compound & symmetry & functional & remark & electron effective mass [m_e] \\
\hline
GaCdAsS & R3m & DFT-PBEsol & - & 0.04 \\
AlZnScO4 & R3m & DFT-PBEsol & - & 0.40 \\
As4SeS3Br4 & Cm & rVV10 & - & 0.26 \\
ordered Mg0.25Hg0.5Zn0.25Te & P-4m2 & DFT-r2SCAN & - & 0.07 \\
LaY2LuO6 & P3m1 & vdW-DF2 & - & 2.11 \\
ordered Mg0.25Cd0.5Hg0.25S & I-42m & r²SCAN+D4 & - & 0.18 \\
SnSrF6 & R-3 & SG4 & - & 0.77 \\
Cd2Zn3SSe4 & R3m & HISS & - & 0.15 \\
ordered Sr0.5Ca0.5ScPO & Pm & DFT-r2SCAN & - & 1.14 \\
Au2TeS3 & Cc & mBEEF & doubtful & 0.64 \\
ordered Mg2Sn0.5Ge0.5O4 & P3m1 & DFT-r2SCAN & - & 0.39 \\
Mg3CaC6 & Pm & PBEsol+D3(BJ) & - & 0.57 \\
Ag2SbAlSe4 & I-4 & DFT-r2SCAN & - & 0.71 \\
GeGaAsS & P3m1 & TM & doubtful & 0.16 \\
InTl2K3I6 & Cm & BEEF-vdW & - & 0.39 \\
ordered InSe0.5S2.5 & P1 & r²SCAN+D3(BJ) & - & 0.44 \\